cubic Cu (Fm-3m), Pb impurity on the (111) surface, unreconstructed, with the B step (close-packed, with a triangular microfacet), on the vicinal (332) surface with terraces 11.7 Å wide, one Pb per 7.6 Å of step, with Pb in place of a top-layer Cu atom at the step's foot by PBEsol (remark: converged only to about 0.04 eV) => change in work function (Φ − Φ_clean) 0.07 eV
cubic W (Im-3m), In impurity on the (110) surface, unreconstructed, with the step along [1-11], on the vicinal (5 4 -1) surface with terraces 11.6 Å wide, one In per 8.2 Å of step, with In attached to the step as an adatom by PBEsol (remark: converged only to about 0.04 eV) => change in work function (Φ − Φ_clean) -0.03 eV